First-principles data

r²SCAN run on KPbBi (P6₃mc), (101̄0) surface, 8.1-Å-thick slab finished: work function φ = 3.63 eV
r2SCAN+SOC run on Ta₂S, Cl-for-S substitution (ClS) in a sheet, 1 out of 8 (remark: doubtful) finished: work function φ = 4.57 eV
rVV10 run on BiSb2Te4 (R-3m), sheet, 2 layers finished: work function φ = 4.49 eV
HSE run on Pt4Pd3Sb (I4/mmm), (100) surface, 9.9 Å film finished: work function φ = 5.11 eV
SCAN+rVV10 run on Cu₄Zn₅ (I4/mmm), (100) surface, 7.9-Å-thick slab finished: work function φ = 4.19 eV
HSE run on IrCuZnGa, film, in (100) orientation,, t ≈ 10 Å, outermost Cu atoms replaced with Li finished: work function φ = 4.14 eV
GGA-PBEsol run on SrPtZn (P6₃/mmc), (112̄0) surface, 4.3-Å-thick slab finished: work function φ = 2.99 eV
r²SCAN run on CoPtNi₃ (I4mm), (110) surface, 3.6-Å-thick slab finished: work function φ = 5.11 eV
HSEsol run on Cu7In6 (R-3m), (10-11) surface, 8.9 Å film finished: work function φ = 4.28 eV
r²SCAN run on MnNi₃ (R3̄m), (0001) surface, 10.1-Å-thick slab finished: work function φ = 4.58 eV
optB86b-vdW run on IrO2, (100) film, about 9 Å thick, with Se for the outermost O finished: work function φ = 5.09 eV
BEEF-vdW run on Ta4C2N (R-3m), (11-20) surface, 7.8 Å film finished: work function φ = 3.99 eV
r²SCAN run on Ba₂ZnAl₂ (Immm), (010) surface, 13.7-Å-thick slab finished: work function φ = 3.09 eV
LDA run on ZrSHBr, neutral S-on-Br antisite in a sheet, 48-atom cell (remark: doubtful) finished: work function φ = 6.85 eV
GGA-PBEsol run on Sr₂CaMg₃, film, in (110) orientation,, around 9 Å in thickness, indices relative to the ordered structure's axes, outermost Ca exchanged for Ba finished: work function φ = 2.80 eV
r²SCAN run on MoNiAs (P6̄2m), (101̄0) surface, 5.2-Å-thick slab finished: work function φ = 4.24 eV
MS-PBEl run on Ti4Pd (I4/mmm), (001) surface, 8.5 Å film finished: work function φ = 3.18 eV
r²SCAN run on Sc₂S (P4/nmm), (100) surface, 10.8-Å-thick slab finished: work function φ = 3.04 eV
GGA-PBEsol run on SrMg2PtIn (I4mm), (100) surface, 10.9 Å film finished: work function φ = 3.29 eV
r²SCAN run on Ba₃Cu₂O₅, film, in (010) orientation,, ~8 Å thick, indexed on the ordered crystal's axes finished: work function φ = 3.25 eV
LDA run on RhAuIn₄, film, in (101) orientation,, roughly 7 Å in thickness, corresponding to a {111} face of the cubic parent finished: work function φ = 4.19 eV
r2SCAN+SOC run on Ca₈Mg₂Rh (C2/m), (001) surface, 6.7-Å-thick slab finished: work function φ = 3.04 eV
MS-PBEl run on Mg₄Rh₅Zn (P4/mmm), (110) surface, 8.7-Å-thick slab finished: work function φ = 4.30 eV
r²SCAN run on Mo₃Re₂S₇Te₃ (Cm), 2D sheet, 2 monolayers (remark: doubtful) finished: work function φ = 5.25 eV